Computed values

| Compound | System | Method | Remark | Result |
|---|---|---|---|---|
| BH2 on Rh(111) in the presence of preadsorbed acac (1.3 ligands/nm²) | 1.57 nm² cell, acac: acetylacetonate | rev-vdW-DF2 | a bond is so stretched that an adsorbate may be little more than its pieces | shortest B-Rh distance (adsorbate B, surface Rh) 2.09 Å; shortest H-Rh distance (adsorbate H, surface Rh) 1.63 Å; B–H bond length in the adsorbate 1.21 Å |
| BO on Si-terminated RhSi(011) (MnP prototype, axes b < a < c) | - | rev-vdW-DF2 | - | shortest B-Rh distance (adsorbate B, surface Rh) 2.11 Å; shortest B-Si distance (adsorbate B, surface Si) 2.30 Å; shortest O-Si distance (adsorbate O, surface Si) 1.81 Å; B–O bond length in the adsorbate 1.33 Å |